DFT results

SrCuSb (space group P6_3/mmc, #194) (temperature: 600, bands: hse06) was studied in Boltzmann transport with scattering in proportion to the density of states (r²SCAN's bands fitted to HSE06's, with spin-orbit coupling), where its undoped Seebeck coefficient at 600 K (scattering rate proportional to the DOS) equals 174 uV/K. Y2GeI2 (space group R-3m, #166) (temperature: 600) was studied in scattering in proportion to the density of states in r²SCAN with spin-orbit coupling, where its undoped Seebeck coefficient at 600 K (scattering rate proportional to the DOS) equals -47 uV/K. Within Boltzmann transport with scattering in proportion to the density of states (r²SCAN's bands fitted to HSE06's, with spin-orbit coupling), Ca2RuH4 (space group I4/mmm) (temperature: 600, bands: hse06) is found to have an undoped Seebeck coefficient at 600 K (scattering rate proportional to the DOS) of -141 uV/K. Ni2Hf2SeS3 (space group P3m1, #156) (temperature: 600) was studied in scattering in proportion to the density of states in r²SCAN with spin-orbit coupling, where its undoped Seebeck coefficient at 600 K (scattering rate proportional to the DOS) equals 155 uV/K. mercuric peroxide (HgO2) (space group C2/m, #12) was studied in scattering in proportion to the density of states in r²SCAN with spin-orbit coupling, where its undoped Seebeck coefficient at 600 K (scattering rate proportional to the DOS) equals -78 uV/K, its thermoelectric power for 10²⁰ electrons/cm³ at 600 K assuming a relaxation time inversely proportional to the density of states equals -149 uV/K and its Seebeck coefficient at 600 K and a hole concentration of 10²⁰ cm⁻³ (scattering rate proportional to the DOS) equals 120 uV/K. As2Te2S (space group R-3m, #166) (temperature: 600) was studied in scattering in proportion to the density of states in r²SCAN with spin-orbit coupling, where its undoped Seebeck coefficient at 600 K (scattering rate proportional to the DOS) equals -272 uV/K. Within Boltzmann transport with scattering in proportion to the density of states (r²SCAN's bands fitted to HSE06's, with spin-orbit coupling), Bi2IBr (space group C2/m, #12) (temperature: 600, bands: hse06) is found to have an undoped Seebeck coefficient at 600 K (scattering rate proportional to the DOS) of -55 uV/K. Within scattering in proportion to the density of states in r²SCAN with spin-orbit coupling, NdZnSbO (space group P4/nmm, #129) (temperature: 600) is found to have an undoped Seebeck coefficient at 600 K (scattering rate proportional to the DOS) of -208 uV/K. titanium triselenide (TiSe3) (space group P2_1/m, #11) (temperature: 600) was studied in scattering in proportion to the density of states in r²SCAN with spin-orbit coupling, where its undoped Seebeck coefficient at 600 K (scattering rate proportional to the DOS) equals 26 uV/K. Within scattering in proportion to the density of states in r²SCAN with spin-orbit coupling, NiHfS2 (space group P3m1, #156) (temperature: 600) is found to have an undoped Seebeck coefficient at 600 K (scattering rate proportional to the DOS) of 132 uV/K. Y2SiCl2 (space group R-3m, #166) (temperature: 600, bands: hse06) was studied in Boltzmann transport with scattering in proportion to the density of states (r²SCAN's bands fitted to HSE06's, with spin-orbit coupling), where its undoped Seebeck coefficient at 600 K (scattering rate proportional to the DOS) equals -251 uV/K. Within Boltzmann transport with scattering in proportion to the density of states (r²SCAN's bands fitted to HSE06's, with spin-orbit coupling), Ca2PtH4 (space group I4/mmm, #139) (temperature: 600, bands: hse06) is found to have an undoped Seebeck coefficient at 600 K (scattering rate proportional to the DOS) of 4 uV/K. SrSn2As2 (space group R-3m) (temperature: 600) was studied in scattering in proportion to the density of states in r²SCAN with spin-orbit coupling, where its undoped Seebeck coefficient at 600 K (scattering rate proportional to the DOS) equals 68 uV/K. lead monotelluride (PbTe) (space group P6_3/mmc, #194) (temperature: 600, bands: hse06) was studied in Boltzmann transport with scattering in proportion to the density of states (r²SCAN's bands fitted to HSE06's, with spin-orbit coupling), where its undoped Seebeck coefficient at 600 K (scattering rate proportional to the DOS) equals -30 uV/K. Within scattering in proportion to the density of states in r²SCAN with spin-orbit coupling, CaNd3ON3 (space group P4/mmm, #123) (temperature: 600) is found to have an undoped Seebeck coefficient at 600 K (scattering rate proportional to the DOS) of -211 uV/K. Within Boltzmann transport with scattering in proportion to the density of states (r²SCAN's bands fitted to HSE06's, with spin-orbit coupling), Bi2ICl (space group C2/m) (temperature: 600, bands: hse06) is found to have an undoped Seebeck coefficient at 600 K (scattering rate proportional to the DOS) of -58 uV/K.